Calculated properties

| Compound | Symmetry | System | Method | Remark | Result |
|---|---|---|---|---|---|
| monoclinic HfO₂ | - | Sn_Hf, N↑ − N↓ equivalent to 1 μB at q = -1 and 0 μB at q = -2 | DD-r2SCAN | one charge is never the lowest (negative U); such values missed their lab check | reorganization energy in charge state -1, from the optimized geometry of charge state -2 1.24 eV; dimensionless Huang–Rhys coupling constant S for the defect relaxing in charge state -1 from its charge -2 geometry 25; effective phonon energy ħΩ in charge state -1, along the -1/-2 configuration coordinate 44 meV; reorganization energy in charge state -2, from the optimized geometry of charge state -1 1.17 eV; dimensionless Huang–Rhys coupling constant S for the defect relaxing in charge state -2 from its charge -1 geometry 25; effective phonon energy ħΩ in charge state -2, along the -1/-2 configuration coordinate 42 meV |
| alpha-quartz SiO₂ | - | Nᵢ, net magnetization 1 μB (q = -2), 0 μB (q = -3), metastable geometry for q = -3 | DD-r2SCAN | one charge is never the lowest (negative U); an unsure charge correction; such values missed their lab check | reorganization energy in charge state -2, from the optimized geometry of charge state -3 2.30 eV; reorganization energy in charge state -3, from the optimized geometry of charge state -2 2.21 eV |
| GaN | - | V_Ga-Hᵢ associate, N↑ − N↓ equivalent to 2 μB at q = 0 and 1 μB at q = -1 | HSE06 | the spin is unsure; such values missed their lab check | reorganization energy in charge state 0, from the optimized geometry of charge state -1 0.50 eV; dimensionless Huang–Rhys coupling constant S for the defect relaxing in charge state 0 from its charge -1 geometry 12; effective phonon energy ħΩ in charge state 0, along the 0/-1 configuration coordinate 34 meV; reorganization energy in charge state -1, from the optimized geometry of charge state 0 0.57 eV; dimensionless Huang–Rhys coupling constant S for the defect relaxing in charge state -1 from its charge 0 geometry 13; effective phonon energy ħΩ in charge state -1, along the 0/-1 configuration coordinate 36 meV |
| monoclinic InGaZnO₄ | #10 | Mg_Zn-V_O associate, cation-ordered structure, O site coordinated by 3 In + 1 Zn (mean distance 2.12 Å), total magnetic moment 0 μB for q = +2 and 1 μB for q = +1 | HISS | one charge is never the lowest (negative U); the pair isn't bound at some charges; from an extrapolated curve; such values missed their lab check | reorganization energy in charge state +1, from the optimized geometry of charge state +2 0.98 eV; dimensionless Huang–Rhys coupling constant S for the defect relaxing in charge state +1 from its charge +2 geometry 38 |
| AlN | - | Ca_Al, N↑ − N↓ equivalent to 1 μB at q = 0 and 0 μB at q = -1 | DD-r2SCAN | such values missed their lab check | reorganization energy in charge state 0, from the optimized geometry of charge state -1 0.82 eV; dimensionless Huang–Rhys coupling constant S for the defect relaxing in charge state 0 from its charge -1 geometry 14; effective phonon energy ħΩ in charge state 0, along the 0/-1 configuration coordinate 49 meV; reorganization energy in charge state -1, from the optimized geometry of charge state 0 0.90 eV; dimensionless Huang–Rhys coupling constant S for the defect relaxing in charge state -1 from its charge 0 geometry 15; effective phonon energy ħΩ in charge state -1, along the 0/-1 configuration coordinate 53 meV |
| diamond cubic Si | Fd-3m | vacancy of Si, net spin 1 μB at charge -1 and 0 μB at charge -2 | DD-r2SCAN | the spin is unsure; a lower electronic state was found; such values missed their lab check | reorganization energy in charge state -1, from the optimized geometry of charge state -2 0.21 eV; reorganization energy in charge state -2, from the optimized geometry of charge state -1 0.40 eV |
| 4H-SiC | #186 | F_C, h configuration on the C sublattice, M(q = 0) = 1 μ_B, M(q = -1) = 0 μ_B, with the q = 0 state metastable | HSE06 | such values missed their lab check | reorganization energy in charge state 0, from the optimized geometry of charge state -1 0.52 eV; dimensionless Huang–Rhys coupling constant S for the defect relaxing in charge state 0 from its charge -1 geometry 9.4; effective phonon energy ħΩ in charge state 0, along the 0/-1 configuration coordinate 50 meV; reorganization energy in charge state -1, from the optimized geometry of charge state 0 0.39 eV; dimensionless Huang–Rhys coupling constant S for the defect relaxing in charge state -1 from its charge 0 geometry 6.4; effective phonon energy ħΩ in charge state -1, along the 0/-1 configuration coordinate 53 meV |
| β-Si₃N₄ | - | P_Si-Hᵢ associate, net magnetization 0 μB (q = +2), 1 μB (q = +1), metastable geometry for q = +2 | HSE06 | a lower electronic state was found; it has rearranged away from the named sites; one charge is never the lowest (negative U); the pair isn't bound at some charges; from an extrapolated curve; such values missed their lab check | reorganization energy in charge state +1, from the optimized geometry of charge state +2 2.69 eV |
| α-Al2O3 | R-3c | interstitial Au, net spin 0 μB at charge +1 and 1 μB at charge 0, in a metastable form at charge 0 | HISS | one charge is never the lowest (negative U); it has rearranged away from the named sites; from an extrapolated curve; such values missed their lab check | reorganization energy in charge state 0, from the optimized geometry of charge state +1 1.50 eV; dimensionless Huang–Rhys coupling constant S for the defect relaxing in charge state 0 from its charge +1 geometry 39 |
| hafnon (HfSiO₄) | - | V_Hf, N↑ − N↓ equivalent to 0 μB at q = 0 and 1 μB at q = -1 | HISS | a lower electronic state was found; one charge is never the lowest (negative U); such values missed their lab check | reorganization energy in charge state 0, from the optimized geometry of charge state -1 3.75 eV; reorganization energy in charge state -1, from the optimized geometry of charge state 0 5.29 eV |
| zinc-blende InP | F-43m | Au on In's site, net spin 3 μB at charge +1 and 2 μB at charge 0 | r²SCAN | the spin is unsure; a lower electronic state was found; one charge would lose its carrier to a band; such values missed their lab check | reorganization energy in charge state +1, from the optimized geometry of charge state 0 0.12 eV; dimensionless Huang–Rhys coupling constant S for the defect relaxing in charge state +1 from its charge 0 geometry 9.8; effective phonon energy ħΩ in charge state +1, along the +1/0 configuration coordinate 10 meV; reorganization energy in charge state 0, from the optimized geometry of charge state +1 0.12 eV; dimensionless Huang–Rhys coupling constant S for the defect relaxing in charge state 0 from its charge +1 geometry 10; effective phonon energy ħΩ in charge state 0, along the +1/0 configuration coordinate 10 meV |